{"formula": "Ba3Al2P4", "sg": "Pnma", "xc": "r²SCAN", "density [g/cm^3]": 3.97, "energy relative to the most stable decomposition products [meV/atom]": -14, "atomisation energy per atom [eV/atom]": 4.17, "expt.": "Ba3Al2P4 (orthorhombic): density = 4.042 g/cm³ (200 K, calculated from X-ray cell)"}
{"formula": "MgGaAlO4", "sg": "P4122", "xc": "r²SCAN, Reuss's bound at 300 K", "Reuss bulk modulus KR at 300 K (r2SCAN) [GPa]": 197.9}